Simulation summary

Task: estimate the PBEsol result for As2 B1 Ga1(11-20) surface (P3m1) (14.6 Å film) (remark: doubtful).
Answer: WF 4.30 eV

Q: What does PBEsol give for the neutral V(Se) defect (next to 3 Mo) in a sheet of Mo2 Nb1 Se6 (27-atom cell) (remark: doubtful)?
A: The WF is 5.37 eV.